Compound, System, Method, Remark, Result
"methylated a-SiO2 representing SiOCH, with surface densities of 2.8 nm⁻² for Si-CH3 and 1.4 nm⁻² for OH", "reaction O-H* + Mo(NMe2)4 → O-Mo(NMe2)3* + HNMe2 (Mo(NMe2)4 = tetrakis(dimethylamido)molybdenum), cell footprint 1.45 nm², gas pressure set to 10 Pa", transition-state theory on r2SCAN+rVV10, this method missed its lab check on sticking probabilities; one patch of a glass that a learned potential made; the slab may have a lower form, "Arrhenius activation energy of the reaction from the adsorbed state at 250 °C 0.05 eV; log10 of the attempt frequency for reaction from the adsorbed state in s⁻¹ at 250 °C 12.1; log10 k_fwd (k_fwd in s⁻¹, adsorbed reactant) at 250 °C 11.6; log10 of the reaction probability per surface collision at 250 °C 0.0"
amorphous Si3N4 surface with 4.3 NH2 nm⁻² and 4.3 NH nm⁻², "reaction N-H* + Ru(EtCp)2 → N-Ru(EtCp)* + EtCpH (Ru(EtCp)2 = bis(ethylcyclopentadienyl)ruthenium) at a full inhibitor layer of benzotriazole (bound by benzotriazole + NH2* → C6H4N3* + NH3; 3.4 per nm²), less one molecule per cell,, cell footprint 1.16 nm², gas pressure set to 10 Pa", transition-state theory on r2SCAN+rVV10, not checked against measurements; its edge-sharing tetrahedra may be unusually reactive; one patch of a glass that a learned potential made; the slab has a lower form; with estimated vibrations, "Arrhenius activation energy of the reaction from the adsorbed state at 250 °C 2.89 eV; log10 of the attempt frequency for reaction from the adsorbed state in s⁻¹ at 250 °C 12.9; log10 k_fwd (k_fwd in s⁻¹, adsorbed reactant) at 250 °C -14.9; decadic logarithm of the reverse reaction rate constant, k in s⁻¹, at 250 °C 5.9; kB T² d ln k_des/dT for the gaseous product at 250 °C 0.77 eV; log10 A (s⁻¹) for desorption of the gaseous product at 250 °C 18.4"